Calculated properties

ZnTa<sub>2</sub>O<sub>6</sub> (zinc tantalate) (Imm2) / r2SCAN (remark: doubtful) / m<sub>h</sub>* (harmonic average over directions): 1.616 mₑ
CrVB<sub>2</sub> (Amm2), at 10 GPa / PBEsol / atomic volume: 8.2 Å3/atom
Rb2HfBrI5 (I4mm) / r2SCAN / formation energy from the elements: -1.63 eV per atom
Al<sub>2</sub>CuAgSe<sub>4</sub> (I-42m) / PBEsol (remark: doubtful) / ε(0): 10.3
Pt<sub>2</sub>MgBaO<sub>6</sub> (Amm2) / r2SCAN / lowest optical phonon frequency at Γ (imaginary shown as negative): 82.06 cm-1 / mean electronic dielectric constant ε<sub>∞</sub>: 7.132 / static refractive index n(0) averaged over directions: 2.671
Al<sub>3</sub>Pd (P2<sub>1</sub>/m) / OFR2 / density of states N(E) averaged over approximately E<sub>F</sub> ± 0.2 eV: 0.317 states/eV per atom
ordered Ga<sub>1.5</sub>Al<sub>0.5</sub>NAs (Cm) / r2SCAN (remark: without LO-TO splitting) / maximum zone-center phonon frequency (no LO-TO splitting): 563 cm-1
AuLaTe<sub>2</sub> (Pnnm) / HSE06 / formation energy from the elements: -1.16 eV per atom
IrTiGe (F-43m) / r2SCAN / a-axis lattice constant: 5.926 Å / mass density: 9.981 g/cm^3 / average nearest-neighbor distance: 2.566 Å / average bond length from Ir to its 8 closest atoms: 2.566 Å
ordered ZnSe<sub>0.25</sub>Te<sub>0.75</sub> (R3m) / PET-OMAD-S (machine-learned potential) / bulk elastic modulus: 51 GPa
phi-In<sub>2</sub>Ag, (110) biaxial strain, ε<sub>∥</sub> = -4.5%, ε<sub>⊥</sub> = 0 / HSE06 (remark: without LO-TO splitting) / maximum zone-center phonon frequency (no LO-TO splitting): 230 cm-1
Be2HgZnS4 (R3m) / PBEsol / C<sub>13</sub>: 50.33 GPa / C<sub>33</sub>: 179.1 GPa / C<sub>44</sub>: 33.36 GPa / Hill-averaged Poisson ratio: 0.300 / polycrystalline P-wave velocity: 5.134 km/s / isotropic aggregate V<sub>S</sub>: 2.745 km/s
In<sub>2</sub>Sc<sub>2</sub>YN<sub>5</sub> (R-3m), ε<sub>biax</sub> = -2.25% in the (0001) plane / PBEsol / atomic volume: 12.0 Å3/atom
AlCuFe (P4/nmm) / r2SCAN (remark: without LO-TO splitting) / maximum zone-center phonon frequency (no LO-TO splitting): 315 cm-1
Sc4GaN5 (R-3m) / r2SCAN / theoretical E<sub>gap</sub>: 0.74 eV
CuRu<sub>2</sub>W (Fm-3m) / PET-OMat-S (machine-learned potential) / VRH shear modulus G: 74.06 GPa / E<sub>VRH</sub>: 202.2 GPa / C<sub>11</sub>: 394.0 GPa / C<sub>12</sub>: 126.7 GPa / C<sub>13</sub>: 230.4 GPa / C<sub>33</sub>: 291.1 GPa